Q: What does r2SCAN give for an O atom (bonded to 3 In; 3.27 Å from the defect) at interstitial H (charge -1; as H on metal; nearest metals Zn at 1.6 Å, Ga at 2.0 Å, Zn at 3.0 Å, Zn at 3.1 Å and In at 3.2 Å) in low-density amorphous structure of InGaZnO4 at 5.53 grams per cubic centimetre (remark: such values missed their lab check; a learned potential made the glass; usually not the lowest form at this charge)?
A: The ¹⁷O C_Q is 3.83 MHz and the electric field gradient asymmetry parameter is 0.41.